First-principles data

DFT (r2SCAN) gives Mn13Fe3 in No. 38 (remark: metallic, and in good metals electrons carry most of the heat) a B/G ratio of 1.50, a longitudinal acoustic velocity of 5.01 km s⁻¹, a transverse speed of sound of 2.98 km s⁻¹, a Debye sound velocity vD of 3.30 km s⁻¹, a TD of 409 K and a κL,min of 1.1 W/(m·K).